{"formula": "V7Ru5(010)", "sg": "Cmmm, no. 65", "case": "slab thickness = 6.3 Å", "xc": "GGA-PBEsol", "work function Φ [eV]": 4.8}
{"formula": "Rh2MoO6", "sg": "P4_2/mnm, no. 136", "case": "point defect O_i[0], 36-atom cell, μi = μi(pure element)", "xc": "GGA-PBEsol", "defect formation energy [eV]": 2.2}
{"formula": "antiperovskite Sr3SnO", "sg": "Pm-3m, no. 221", "xc": "HSE", "heat of formation [eV atom⁻¹]": -1.6}
{"formula": "HfSn2S6", "sg": "P-3m1, no. 164", "case": "point defect Br_S (site 1 of 3), substituted fraction x = 1/24", "xc": "HSE06+D3(BJ)", "calculated widest DOS gap near the Fermi level EF [eV]": 1.770, "calculated energy gap between occupied and unoccupied states [eV]": 0.000}
{"formula": "D022 vanadium trialuminide", "case": "point defect Pd_Al (site 1 of 2), substituted fraction x = 1/27", "xc": "GGA-PBEsol", "substitution energy E_sub [eV]": 0.1}
{"formula": "SrAg2Te2", "sg": "P-3m1", "xc": "HSE", "unit-cell edge length a [Å]": 4.712, "unit-cell edge length c [Å]": 7.698, "mass per unit volume [g/cm³]": 6.265, "⟨dNN⟩ [Å]": 2.978, "minimum interatomic distance [Å]": 2.891}
{"formula": "La3YSb4", "sg": "Cmmm, no. 65", "case": "point defect Sc_Y, substituted fraction x = 1/4", "xc": "HISS", "mean density of states in a window of roughly ±0.4 eV centred on EF [states/eV per atom]": 0.073}
{"formula": "LaTiO3", "sg": "R-3c", "case": "F substituting for O, 1 in 18", "xc": "SevenNet-l3i5 (machine-learned potential)", "substitution energy E_sub [eV]": 0.7}
{"formula": "LiSrP", "sg": "P4/nmm, no. 129", "xc": "HSE", "calculated widest DOS gap near the Fermi level EF [eV]": 1.531, "calculated energy gap between occupied and unoccupied states [eV]": 1.531}
{"formula": "YFe2GeP", "sg": "I4mm, no. 107", "xc": "GGA-PBEsol", "lowest ω_opt(Γ) (< 0 if imaginary) [1/cm]": 167.5}
{"formula": "TiSn3S6Se2", "sg": "P-3m1, no. 164", "case": "point defect S_i[0], 36-atom cell, μi = μi(pure element)", "xc": "HSE06+D3(BJ)", "remark": "doubtful: it includes the strain energy of another functional's geometry", "defect formation energy [eV]": 1.2}
{"formula": "LaRuRhAs2", "sg": "I-4m2, no. 119", "case": "point defect Ru_i[0], cell size N_atoms = 25", "xc": "r2SCAN-L", "mean density of states in a window of roughly ±0.4 eV centred on EF [states/eV per atom]": 0.549}